Simulation summary

- bare tungsten(110), reaction Hf(OtBu)4 → C16H35HfO4* + H* (by C-H scission; Hf(OtBu)4 = tetrakis(tert-butoxo)hafnium) at a full inhibitor layer of (dimethylamino)trimethylsilane (bound by SiMe3(NMe2) → SiC5H14N* + ½ H2; 2.0 per nm²), 1.48 nm² supercell: r2SCAN+rVV10 transition-state Bader charge of the reacting W atom 0.21 e, transition-state Bader charge of the reacting C atom -0.26 e, transition-state Bader charge of the reacting H atom -0.16 e